crystal & space group & case & method & remark & result \\
\hline
InGaZnO4 (indium gallium zinc oxide) & P2/m & W incorporated on the Ga sublattice, cation-ordered structure, lowest-energy configuration for each charge state & r²SCAN & not checked against measurements & relaxation volume in charge state +2 with the Fermi level at the valence band maximum 11.8 Å³; relaxation volume (charge state +2, electron reservoir at the CBM) 18.1 Å³ \\
c-elemental silicon & - & interstitial N, ground-state structure at each charge state q & HSE06 & - & relaxation volume in charge state -1 with the Fermi level at the valence band maximum 10.2 Å³; relaxation volume (charge state -1, electron reservoir at the CBM) 13.0 Å³; biaxial strain coefficient of the defect formation energy ((001) plane, tensile positive), lowest value over all orientations, charge state -1, Fermi energy at the valence-band edge -79 meV/%; maximum dE_f/dε over defect orientations for biaxial tensile strain in the (001) plane, q = -1, E_F at the VBM -76 meV/%; strain derivative of the defect formation energy for uniaxial stress along [110] (tensile strain positive), charge state -1, E_F at the VBM, minimum over defect orientations -98 meV/%; max ∂E_form/∂ε for [110] uniaxial stress, tension positive, maximum taken over orientations, charge state q = -1, ε_F = VBM 24 meV/% \\
B2 NiAl & Pm-3m & Sc on Ni's site & r²SCAN & not checked against measurements & Ω_rel 14.3 Å³; biaxial strain coefficient of the formation energy, (001) plane, tensile strain positive -113 meV/%; slope of defect formation energy vs. axial tensile strain, uniaxial stress in the [100] direction -35 meV/% \\
alpha-quartz silicon(IV) oxide & - & As incorporated on the Si sublattice next to a native O interstitial, ground-state structure at each charge state q & r²SCAN & not checked against measurements & defect relaxation volume for q = 0 14.4 Å³ \\
Co & Fm-3m & vacancy of Co & PBEsol & the same calculation in RPBE missed its lab check & Ω_rel -3.3 Å³; biaxial strain coefficient of the formation energy, (111) plane, tensile strain positive 73 meV/%; slope of defect formation energy vs. axial tensile strain, uniaxial stress in the [100] direction 13 meV/% \\
4H-SiC & P63mc & O on C's site next to O on C's site, in its lowest form at each charge & r²SCAN & not checked against measurements & relaxation volume in charge state -1 with the Fermi level at the valence band maximum 3.1 Å³; relaxation volume (charge state -1, electron reservoir at the CBM) 2.8 Å³; strain derivative of the defect formation energy, dE_f/dε, for biaxial tension in the (001) plane, q = -1, E_F at the VBM -15 meV/%; strain derivative of the defect formation energy for uniaxial stress along [100] (tensile strain positive), charge state -1, E_F at the VBM, minimum over defect orientations -12 meV/%; max ∂E_form/∂ε for [100] uniaxial stress, tension positive, maximum taken over orientations, charge state q = -1, ε_F = VBM 0 meV/% \\
Mo (molybdenum) & Im-3m & substitutional Se & r²SCAN & - & relaxation volume in a 216-site supercell -0.6 Å³; shortest defect–Mo distance 2.74 angstrom; Q_Bader(Se), defect atom -0.88 e \\
monoclinic HfO2 & P21/c & Si on Hf's site next to interstitial N, in its lowest form at each charge & HSE06 & not checked against measurements & relaxation volume in charge state +1 with the Fermi level at the valence band maximum 5.0 Å³; relaxation volume (charge state +1, electron reservoir at the CBM) 5.0 Å³; strain derivative of the defect formation energy, dE_f/dε, for biaxial tension in the (001) plane, q = +1, E_F at the VBM 38 meV/%; dE_f/dε (uniaxial stress ∥ [100], tensile ε > 0, q = +1, E_F = E_VBM) -55 meV/% \\
diamond-cubic germanium & Fd-3m & substitutional Cu, ground-state structure at each charge state q & DD-r2SCAN & - & relaxation volume in charge state -2 with the Fermi level at the valence band maximum -1.9 Å³; relaxation volume (charge state -2, electron reservoir at the CBM) -17.4 Å³; biaxial strain coefficient of the defect formation energy ((001) plane, tensile positive), lowest value over all orientations, charge state -2, Fermi energy at the valence-band edge -52 meV/%; maximum dE_f/dε over defect orientations for biaxial tensile strain in the (001) plane, q = -2, E_F at the VBM 44 meV/%; strain derivative of the defect formation energy for uniaxial stress along [110] (tensile strain positive), charge state -2, E_F at the VBM, minimum over defect orientations -26 meV/%; max ∂E_form/∂ε for [110] uniaxial stress, tension positive, maximum taken over orientations, charge state q = -2, ε_F = VBM 21 meV/% \\
L12 scandium trialuminide & - & Zn incorporated on the Sc sublattice & RPBE & not checked against measurements & Ω_rel 0.2 Å³; biaxial strain coefficient of the formation energy, (001) plane, tensile strain positive -2 meV/%; slope of defect formation energy vs. axial tensile strain, uniaxial stress in the [100] direction -1 meV/% \\
Ag (metallic silver) & Fm-3m & interstitial N & r²SCAN & - & relaxation volume in a 216-site supercell 12.1 Å³; shortest defect–Ag distance 2.20 angstrom; Q_Bader(N), defect atom -1.04 e \\
TiAl3 (titanium trialuminide) & I4/mmm & bound O–vacancy pair, with the vacancy on the Ti site,, 3 Al and 1 Ti around the oxygen atom & r²SCAN & rough, from a coarse k-mesh & Ω_rel 1.1 Å³ \\
ordered Hf0.5Zr0.5O2 & Pc & C incorporated on the O sublattice next to N incorporated on the O sublattice, ordered alloy, ground-state structure in each charge state & r²SCAN & not checked against measurements & relaxation volume in charge state +1 with the Fermi level at the valence band maximum 5.5 Å³; relaxation volume (charge state +1, electron reservoir at the CBM) 7.6 Å³; strain derivative of the defect formation energy, dE_f/dε, for biaxial tension in the (001) plane, q = +1, E_F at the VBM -305 meV/%; dE_f/dε (uniaxial stress ∥ [100], tensile ε > 0, q = +1, E_F = E_VBM) -133 meV/% \\
zinc-blende GaSb & F-43m & interstitial H next to interstitial H, in its lowest form at each charge & DD-r2SCAN & not checked against measurements & defect relaxation volume for q = 0 7.0 Å³; slope of the defect formation energy versus biaxial strain in the (001) plane (tensile positive) for charge state 0 -28 meV/%; strain coefficient of the formation energy for uniaxial stress along [110], tension positive, charge state q = 0 -13 meV/% \\
BN (boron nitride) & F-43m & native B interstitial, ground-state structure at each charge state q & HSE06 & not checked against measurements & defect relaxation volume for q = 0 12.3 Å³; min. slope of formation energy vs. (001) biaxial tensile strain across orientational variants of the defect, charge 0 -578 meV/%; max. slope of formation energy vs. (001) biaxial tensile strain across orientational variants of the defect, charge 0 -297 meV/%; dE_f/dε for uniaxial stress ∥ [110] (ε > 0 in tension, q = 0, min. over orientations) -292 meV/%; maximum ∂E_form/∂ε over orientations, uniaxial tension along [110] with lateral relaxation, charge state 0 -106 meV/% \\
alpha-aluminum(III) oxide & - & Li incorporated on the Al sublattice, ground-state structure at each charge state q & DD-r2SCAN & not checked against measurements & relaxation volume in charge state -2 with the Fermi level at the valence band maximum 4.3 Å³; relaxation volume (charge state -2, electron reservoir at the CBM) -11.8 Å³; strain derivative of the defect formation energy, dE_f/dε, for biaxial tension in the (001) plane, q = -2, E_F at the VBM -282 meV/%; dE_f/dε (uniaxial stress ∥ [100], tensile ε > 0, q = -2, E_F = E_VBM) -99 meV/% \\